First-principles data

HSE06 predicts that the point defect Mn(Hf) in monoclinic HfO2 (P2_1/c, monoclinic) (overall spin moment 3 μB when the defect charge is 0, 4 μB when it is -1) (remark: such values missed their lab check) has an emission linewidth at 0 K for electron capture by the 0 charge state of 0.60 eV.